First-principles data

anhydrite (CaSO₄) [Cmcm], ε_biax = -2.4% in the (001) plane | AM05 | direction-averaged hole mass mh (harmonic mean) 3.151 m_0
Al₄N₃F₃ [C2], ε_biax = +1% in the (001) plane | GGA-PBE | direction-averaged hole mass mh (harmonic mean) 2.143 m_0 | elastic strain energy 0.839 meV atom⁻¹ | half-trace of the in-plane stress tensor (compression negative) 2.985 GPa
Pb₂ZrTiO₆ [Pmm2] | vdW-DF (remark: doubtful) | direction-averaged hole mass mh (harmonic mean) 0.619 m_0
W₂SSeTe₂ [P3m1], at 1 gigapascals | GLLB-SC | direction-averaged hole mass mh (harmonic mean) 0.920 m_0